* amorphous InGaZnO4 quenched at 3 K/ps, O atom (bonded to 1 In, 1 Ga and 1 Zn; to 1 In and 3 Zn without the defect; 1.64 Å from the defect) at an O vacancy holding one H (charge +1; as H on metal; the missing O was bonded to 1 In, 1 Ga and 1 Zn; nearest metals In at 1.7 Å, Ga at 2.1 Å, Zn at 2.2 Å, Zn at 2.8 Å and Ga at 3.0 Å): DFT (r2SCAN) (remark: not checked against measurements; a learned potential made the glass; without the cell's charged background, about 0.2 eV higher per unit of positive charge; with the core hole its sign may differ) initial-state O 1s binding-energy shift (relative to its element's mean in the defect-free film) -0.54 eV, initial-state O 1s binding-energy shift (relative to the same atom without the defect) -0.34 eV